| crystal | system | functional | remark | E<sub>seg</sub> at the most favorable segregation site, relative to a substitutional site in bulk Rh (negative if bound) [eV] |
|---|---|---|---|---|
| W at the Σ5 (001) twist grain boundary in fcc Rh | one solute atom per 0.72 nm² | r2SCAN meta-GGA | this method missed its lab check | -0.17 |